{"compound": "Zn4Ta2O9", "space_group": "P-1", "method": "r2SCAN shifted to the HSE06 gap", "static refractive index n(0)": 2.03, "clamped-ion dielectric permittivity ε(∞)": 4.11, "589 nm refractive index": 2.07, "birefringence in the long-wavelength limit": 0.043, "double refraction for 589 nm light": 0.047, "Abbe value": 33}